Computed values

formula, space group, system, functional, remark, largest spin moment on one atom [μB]
orthorhombic ordered CsCl0.75Br0.25, Pmmm, "Se-for-Br substitution (Se_Br), 1 in 4", LDA, doubtful, 0.457
rhombohedral GeCr2SiTe6, R3, -, r2SCAN+rVV10, -, 3.134